Computed values

* O6 Os1 Ra2 (Fm-3m): r2SCAN total magnetic moment per atom 0.00 μ_B/atom
* Heusler Ru2TaAl, (331) face: r2SCAN WF 4.45 eV
* K2 Ni2 O7 Si2 (P6_3/mcm), (10-10) face: r²SCAN+U valence band maximum below the vacuum level 4.18 eV
* B3 O6 Y1 (Cccm): r²SCAN+rVV10 total magnetic moment per atom 0.00 μ_B/atom
* hexagonal TaSi2: r2SCAN particle elongation (Gibbs–Wulff construction) 1.1, degree of flatness of the equilibrium particle shape 1, ⟨γ⟩_Wulff 2.06 J m-2, E_f of a 5 nm nanoparticle -0.226 eV per atom, sphericity of the Wulff shape 0.95
* As2 Mg4 Te1 (Fd-3m): r²SCAN+rVV10 E_form -0.83 eV per atom
* Ir2 Na1 Si2 (P4/mbm): r2SCAN E_form -0.52 eV per atom
* ZnBeTe2 (Pna21): r2SCAN total magnetic moment per atom 0.00 μ_B/atom
* C1 Si2 (P4_2/ncm): HSE06 theoretical band gap 1.69 eV
* Al1 Be1 Ga1 Ge1 N4 (I-4), (112) face: r2SCAN (remark: may be polar) surface energy σ 3.19 J m-2
* C26 K1 S14 Ti7 (P3): r²SCAN+rVV10 E_form -0.69 eV per atom
* Co1 Tc3 (P6_3/mmc), (30-31) face, spin-restricted: r2SCAN surface energy σ 3.12 J m-2